{"formula": "Mg3Ag4Al", "sg": "R-3m", "case": "neutral Al-on-Ag antisite (next to 6 Ag, 1 Al and 7 Mg), 32-atom cell", "xc": "r2SCAN meta-GGA", "density of states within about 0.4 eV of the Fermi level [states/eV per atom]": 0.237}
{"formula": "RbBeCl3", "sg": "Cmc21", "case": "(010) surface, 6.9 Å film", "xc": "HSE06 hybrid DFT", "calculated smallest direct gap [eV]": 6.503}
{"formula": "In5GaP3Sb3", "sg": "P3m1, no. 156", "case": "Sb-site Sn (SnSb) (site 1 of 3), 1 in every 9 substituted", "xc": "r2SCAN meta-GGA", "substitution energy [eV]": 0.9}
{"formula": "(10-10)-oriented Zr3Mn3Ge2Si surface", "sg": "P-62m, no. 189", "case": "d_slab = 5.7 Å", "xc": "HSEsol", "density of states within about 0.2 eV of the Fermi level [states/eV per atom]": 0.537, "spin polarisation near the Fermi level [%]": -30.35, "largest spin moment on one atom [μB]": 3.793}
{"formula": "(11-20)-oriented Ti4SnPN2 surface", "sg": "P-6m2, no. 187", "case": "d_slab = 6.2 Å", "xc": "GGA-PBEsol", "calculated band gap [eV]": 0.0}
{"formula": "ordered Sc6IrTe1.5Se0.5", "sg": "P-6, no. 174", "xc": "PET-OMAD-S (machine-learned potential)", "formation energy [eV/atom]": -0.9}
{"formula": "(010)-oriented LaO2 surface", "sg": "Amm2, no. 38", "case": "d_slab = 3.7 Å", "xc": "HISS", "ionization energy [eV]": 5.3}
{"formula": "MoMnIr2", "sg": "P4/mmm, no. 123", "xc": "GGA-PBEsol", "density of states within about 0.4 eV of the Fermi level [states/eV per atom]": 0.680, "spin polarisation near the Fermi level [%]": -11.20, "largest spin moment on one atom [μB]": 1.770}
{"formula": "HfTi2VO8", "case": "(001) film, about 10 Å thick (on the ordered crystal's own axes), with Se for the outermost O", "xc": "HISS", "net magnetic moment [μB/atom]": 0.1}
{"formula": "Co2NiTe6", "sg": "P-31m, no. 162", "xc": "DFT-LDA", "bulk modulus [GPa]": 68}
{"formula": "cubic zirconium pyrovanadate", "sg": "Pa-3, no. 205", "case": "Zr-site In (In_Zr), 1 in every 4 substituted", "xc": "HSE06 hybrid DFT", "substitution energy [eV]": 9.1}
{"formula": "(100)-oriented Fe3Pt4Ni2 surface", "sg": "C2/m, no. 12", "case": "d_slab = 15.7 Å", "xc": "r2SCAN meta-GGA", "net magnetic moment [μB/atom]": 1.4}